Computed values

compound, space group, case, method, E_strain [meV/atom], applied uniaxial stress (σ > 0 for tension) [GPa]
copper mercury titanium sulfide (Cu2HgTiS4), "I-42m, tetragonal", "+2.25% uniaxial deformation along [100], cell otherwise fixed", DFT-r2SCAN, 2.682, 2.079